r2SCAN meta-GGA gives hafnium indium carbide MAX phase a V/N of 17.6 Å³ per atom.

rev-vdW-DF2 gives GaAl4P2As3 in I-4m2 (-1.5% uniaxial strain along [110]) a strain energy of 1.201 meV atom⁻¹ and an axial stress under uniaxial loading (tensile positive) of -1.124 GPa.

r2SCAN meta-GGA predicts that Rb3ClIBr in Imm2 has a highest zone-center phonon frequency of the computed cell of 120.4 cm^-1 and an E_mix (ref. Rb3ClBr2 and Rb3ClI2, both Immm) of 5.553 meV atom⁻¹.

PBEsol+DMFT gives MgMn2NAs in Cmcm a highest long-lived on-site d-electron moment in the paramagnetic (PM) phase of 0.982 Bohr magnetons, a largest instantaneous d-shell moment m_inst of 2.232 Bohr magnetons and a quasi-particle mass in units of the bare band mass of 2.181.

AM05 gives CoRhIn2O8 in P-1 a mean density of states in a window of roughly ±0.4 eV centred on E_F of 0.648 states/eV per atom, a spin polarization near the Fermi level of -19.53 % and a highest spin moment of any atom of 0.898 Bohr magnetons.

PBEsol0 predicts that Ba4N2FI in R-3m has a V/N of 26.1 Å³ per atom.

r2SCAN meta-GGA gives CsScTe2 in P6_3/mmc a formation energy from the elements of -1.48 eV atom⁻¹.

DFT (PBEsol) predicts that CaAl2C2 in P-3m1 (at 8 GPa) (remark: without LO-TO splitting) has a highest-frequency Γ mode without LO–TO splitting of 639 cm^-1.

HSE06 hybrid DFT predicts that TaTi3Si4 in Pm has a mean density of states in a window of roughly ±0.2 eV centred on E_F of 0.373 states/eV per atom.

DFT (PBEsol) predicts that CsSbTe2 in R-3m has an electron band mass of 0.14 mₑ.

HSE06 hybrid DFT gives HfSnO4 in P-421m (2 + 2 superlattice) a calculated band gap of 4.41 eV.

r2SCAN meta-GGA gives Nb2Mn3Si in R-3m a mean density of states in a window of roughly ±0.2 eV centred on E_F of 0.799 states/eV per atom, a spin polarization near the Fermi level of -2.18 % and a highest spin moment of any atom of 1.946 Bohr magnetons.

MACE-MPA-0 (machine-learned potential) predicts that BaMn2Sb2 in I4/mmm (remark: not the ground state) has a softest optical mode frequency at q = 0 (negative if unstable) of 51.70 cm^-1.

r2SCAN+rVV10 gives Sn2PtS3Se3 in P3m1 (-2.4% uniaxial strain along [0001]) a V/N of 22.6 Å³ per atom.

DFT (PBEsol) gives Zr2TiOs3 in P-3m1 a v_L (polycrystal) of 5.312 km s⁻¹, a polycrystalline shear wave velocity of 2.861 km s⁻¹ and an elastic Debye temperature θ_D of 375.5 K.

rVV10 gives WMoSe2S2 in P1 a formation energy from the elements of -0.73 eV atom⁻¹.

PET-OMat-S (machine-learned potential) gives In4GaP3Bi2 in Imm2 (remark: without LO-TO splitting) a highest-frequency Γ mode without LO–TO splitting of 287 cm^-1.

r2SCAN meta-GGA predicts that ordered PbSe0.5Te0.5 in P4/nmm has a V/N of 32.3 Å³ per atom.

HSE06 hybrid DFT predicts that Y2ZrScP2 in Immm (remark: without LO-TO splitting) has a highest-frequency Γ mode without LO–TO splitting of 264 cm^-1.

r2SCAN meta-GGA predicts that Au4AgIn in C2/m (-0.8% uniaxial strain along [001]) has a mean density of states in a window of roughly ±0.2 eV centred on E_F of 0.287 states/eV per atom, a strain energy of 0.200 meV atom⁻¹ and an axial stress under uniaxial loading (tensile positive) of -0.565 GPa.

DFT (PBEsol) predicts that Sc2SnSe3S in Cm has a bulk modulus B_0 of 49 GPa.

HSE06+BSE predicts that YGaF6 in Fm-3m has an E_b (lowest direct exciton) of 2.205 eV, an energy of the lowest optically active exciton of 7.417 eV and a RI at 589 nm (incl. excitons) of 1.487.

HSE06 hybrid DFT predicts that ordered Zr0.25Ti0.75S2 in R-3m (at 1.5 GPa) has a calculated direct band gap of 0.324 eV.

MS-B86bl predicts that K2NiCl4 in P4/mmm (remark: doubtful) has an electron band mass of 1.95 mₑ.

SCAN gives Hf2PdAl3 in R-3m (on the lattice of Hf2NiAl3) a mean density of states in a window of roughly ±0.2 eV centred on E_F of 0.757 states/eV per atom.

vdW-DF2 predicts that Mg2LaZn2 in I4/mmm (-1% biaxial strain in the (110) plane) has a mean density of states in a window of roughly ±0.2 eV centred on E_F of 0.913 states/eV per atom, a strain energy of 1.689 meV atom⁻¹ and an average in-plane normal stress (+ tensile, − compressive) of -0.845 GPa.

SCAN+rVV10 gives MgGeP2O8 in C2/m an electron band mass of 0.58 mₑ.

LDA (VWN) predicts that L10 MnPd in P4/mmm (-2.25% uniaxial strain along [110]) has a mean density of states in a window of roughly ±0.4 eV centred on E_F of 0.629 states/eV per atom and a highest spin moment of any atom of 3.789 Bohr magnetons. Experimentally, unstrained MnPd (CuAuI type, P4/mmm) has an ordered moment of 4.4 μB (for Mn, 298 K, neutron diffraction).

HSE06 hybrid DFT predicts that MoTi5C4Si2 in P3m1 has a calculated band gap of 0.00 eV.

PBEsol+U predicts that CdSnSSe in P-6m2 has a C44 of 15.62 GPa, a Poisson's ratio (Hill) of 0.369, a v_L (polycrystal) of 3.878 km s⁻¹, a polycrystalline shear wave velocity of 1.765 km s⁻¹ and an elastic Debye temperature θ_D of 207.2 K.

DFT (PBEsol) gives LuWN3 in Pm a direction-averaged hole mass m_h (harmonic mean) of 0.377 mₑ, a Voigt–Reuss–Hill shear modulus of 53.24 GPa, a Young's modulus E in the Hill approximation of 142.4 GPa, a Poisson's ratio (Hill) of 0.338 and a v_L (polycrystal) of 4.849 km s⁻¹.

HSE06 hybrid DFT predicts that ordered Si0.75Ge0.25O2 in P-4 has a calculated band gap of 7.19 eV.